Calculated properties

At the LAK on r2SCAN geometries level, a Zn atom (bonded to 4 O at 1.95 to 2.12 Å) in amorphous InGaZnO4 of low density (4.75 g/cm³) (defect-free, quenched sample 6) (remark: such values missed their lab check; a learned potential made the glass) shows a ⁶⁷Zn NMR quadrupolar coupling parameter C_Q of 26.5 MHz.